Calculated properties

Task: estimate the r2SCAN meta-GGA result for Mg8Ag2Ga (Immm).
Answer: number of electrons in occupied 4d states per Ag atom 9.9, occupied Ag 4d band center relative to the Fermi level -5.47 eV, number of electrons in occupied 4s states per Ga atom 1.7, occupied Ga 4s band center relative to the Fermi level -6.34 eV, number of electrons in occupied 4p states per Ga atom 3.9 and occupied Ga 4p band center relative to the Fermi level -2.48 eV

Q: What does r2SCAN meta-GGA give for YMg4Pd2 (P42/mnm)?
A: The number of electrons in occupied 4d states per Y atom is 2.1, the occupied Y 4d band center relative to the Fermi level is -2.03 eV, the number of electrons in occupied 4d states per Pd atom is 9.6 and the occupied Pd 4d band center relative to the Fermi level is -3.34 eV.

Task: estimate the r2SCAN+rVV10 result for C16H12CdN6O4 (C2/c).
Answer: number of electrons in occupied 2p states per N atom 3.4, barycentre of the filled part of the N 2p band referenced to the valence band edge Ev -4.97 eV, number of electrons in occupied 1s states per H atom 0.6 and barycentre of the filled part of the H 1s band referenced to the valence band edge Ev -6.24 eV

Q: What does r2SCAN+rVV10 give for Rb4(O2)Br3 (C2/c)?
A: The number of electrons in occupied 4p states per Rb atom is 6.0, the barycentre of the filled part of the Rb 4p band referenced to the valence band edge Ev is -10.56 eV, the number of electrons in occupied 2p states per O atom is 4.3, the barycentre of the filled part of the O 2p band referenced to the valence band edge Ev is -4.18 eV, the number of electrons in occupied 4p states per Br atom is 5.8 and the barycentre of the filled part of the Br 4p band referenced to the valence band edge Ev is -2.11 eV.

Q: What does r2SCAN+rVV10 give for Ba5Bi2AsO (Cmc21)?
A: The number of electrons in occupied 4s states per As atom is 1.8, the occupied As 4s band center relative to the Fermi level is -8.62 eV, the number of electrons in occupied 4p states per As atom is 4.8, the occupied As 4p band center relative to the Fermi level is -0.65 eV, the number of electrons in occupied 2p states per O atom is 5.3 and the occupied O 2p band center relative to the Fermi level is -2.62 eV.

Task: estimate the r2SCAN meta-GGA result for TmAlGe (Cmcm).
Answer: number of electrons in occupied 4p states per Ge atom 3.0 and occupied Ge 4p band center relative to the Fermi level -3.12 eV

Task: estimate the r2SCAN meta-GGA result for Ca2Pt7Al12 (P-6).
Answer: number of electrons in occupied 5d states per Pt atom 9.1, occupied Pt 5d band center relative to the Fermi level -4.25 eV, number of electrons in occupied 3p states per Al atom 2.2 and occupied Al 3p band center relative to the Fermi level -4.00 eV

Task: estimate the r2SCAN meta-GGA result for LaIn (Cmcm).
Answer: number of electrons in occupied 5p states per In atom 2.3 and occupied In 5p band center relative to the Fermi level -1.40 eV

Q: What does r2SCAN meta-GGA give for Mg4Ni3Cu (P4/mmm)?
A: The number of electrons in occupied 3d states per Ni atom is 9.1, the occupied Ni 3d band center relative to the Fermi level is -1.68 eV, the number of electrons in occupied 3d states per Cu atom is 9.9 and the occupied Cu 3d band center relative to the Fermi level is -3.31 eV.

Q: What does r2SCAN meta-GGA give for CePaO4 (R-3m)?
A: The number of electrons in occupied 5d states per Ce atom is 1.1, the barycentre of the filled part of the Ce 5d band referenced to the valence band edge Ev is -5.74 eV, the number of electrons in occupied 4f states per Ce atom is 1.2, the barycentre of the filled part of the Ce 4f band referenced to the valence band edge Ev is -0.76 eV, the number of electrons in occupied 6d states per Pa atom is 1.5 and the barycentre of the filled part of the Pa 6d band referenced to the valence band edge Ev is -6.43 eV.

Task: estimate the r2SCAN meta-GGA result for Y3Ir3Zn (Cmcm).
Answer: number of electrons in occupied 4d states per Y atom 2.0, occupied Y 4d band center relative to the Fermi level -2.60 eV, number of electrons in occupied 5d states per Ir atom 8.2, occupied Ir 5d band center relative to the Fermi level -2.62 eV, number of electrons in occupied 3d states per Zn atom 9.9 and occupied Zn 3d band center relative to the Fermi level -7.20 eV

Q: What does r2SCAN meta-GGA give for YPt2In2 (P4/nmm)?
A: The number of electrons in occupied 5p states per In atom is 2.2 and the occupied In 5p band center relative to the Fermi level is -3.41 eV.

Q: What does r2SCAN+U give for Rb2GaNpBr6 (P21/c)?
A: The number of electrons in occupied 4p states per Rb atom is 6.0, the barycentre of the filled part of the Rb 4p band referenced to the valence band edge Ev is -10.61 eV, the number of electrons in occupied 4s states per Ga atom is 1.9, the barycentre of the filled part of the Ga 4s band referenced to the valence band edge Ev is -3.48 eV, the number of electrons in occupied 4p states per Ga atom is 0.9 and the number of electrons in occupied 6d states per Np atom is 1.8.

Task: estimate the r2SCAN meta-GGA result for Hf3Pd4Sb4 (I-42m).
Answer: number of electrons in occupied 5d states per Hf atom 2.9, barycentre of the filled part of the Hf 5d band referenced to the valence band edge Ev -2.67 eV, number of electrons in occupied 4d states per Pd atom 9.2, barycentre of the filled part of the Pd 4d band referenced to the valence band edge Ev -4.00 eV, number of electrons in occupied 5s states per Sb atom 1.5 and barycentre of the filled part of the Sb 5s band referenced to the valence band edge Ev -9.78 eV

Task: estimate the r2SCAN+U result for Na4FePtO6 (C2).
Answer: number of electrons in occupied 3d states per Fe atom 5.6, occupied Fe 3d band center relative to the Fermi level -5.97 eV, number of electrons in occupied 5d states per Pt atom 7.5, occupied Pt 5d band center relative to the Fermi level -4.10 eV, number of electrons in occupied 2p states per O atom 5.1 and occupied O 2p band center relative to the Fermi level -2.76 eV

Q: What does r2SCAN meta-GGA give for AuAs (P42/mmc)?
A: The number of electrons in occupied 5d states per Au atom is 9.4, the occupied Au 5d band center relative to the Fermi level is -4.91 eV, the number of electrons in occupied 4s states per As atom is 1.8, the occupied As 4s band center relative to the Fermi level is -11.40 eV, the number of electrons in occupied 4p states per As atom is 3.6 and the occupied As 4p band center relative to the Fermi level is -3.67 eV.